First-principles data

1. LaOI/SiH van der Waals heterostructure: HSE06 with r2SCAN's spin-orbit shift calculated Eg(bottom layer) 2.91 eV, calculated Eg(top layer) 4.50 eV
2. InP(110) [F4̄3m] covered by K₂S₃(100) [Cmc2₁]: r2SCAN+rVV10 work of separation (WoS) 0.692 J/m2, minimum atom–atom distance between film and substrate 2.12 Å, potential step due to the interface dipole -0.324 eV
3. NiBr₂(0001) [R3̄m]/V₂MoO₈(010) [Cmm2] interface: r2SCAN+rVV10 with HSE06 band edges valence band offset (film relative to the substrate) 0.714 eV, conduction band offset (film relative to the substrate) 2.05 eV
4. Pt(100) [Fm3̄m]/ZrSe₃(001) [P2₁/m] stack: r2SCAN+rVV10 with HSE06 band edges (remark: this method failed a lab check: a barrier's change between two metals on one substrate) n-type Schottky barrier height 0.119 eV, p-type Schottky barrier height 0.828 eV
5. Cu(100) [Fm3̄m] covered by Ni₃S₂(101̄1) [R32], coincidence cell 3: r2SCAN+rVV10 work of separation (WoS) 2.05 J/m2, minimum atom–atom distance between film and substrate 2.23 Å, contact potential difference Φ(film) − Φ(substrate) 0.109 eV
6. V₂AlC(0001) [P6₃/mmc] covered by Na(111) [Im3̄m], coincidence cell 2: r2SCAN+rVV10 work of separation (WoS) 1.41 J/m2, minimum atom–atom distance between film and substrate 2.86 Å, contact potential difference Φ(film) − Φ(substrate) -2.24 eV
7. Cu₂ZnGeSe₄(001) [I4̄2m] covered by TbMg(100) [Pm3̄m]: r2SCAN+rVV10 minimum atom–atom distance between film and substrate 2.68 Å, potential step due to the interface dipole -1.55 eV
8. Ge(111) [Fd3̄m] covered by Ca₅P₃O₁₂F(112̄0) [P6₃/m]: r2SCAN+rVV10 work of separation (WoS) 0.767 J/m2, minimum atom–atom distance between film and substrate 1.89 Å, potential step due to the interface dipole -1.67 eV